Computed values

| crystal | functional | magnitude of the dipole moment [D] |
|---|---|---|
| gaseous Al(CH3C(O)O)F2 | ωB97X-D3(BJ) | 4.82 |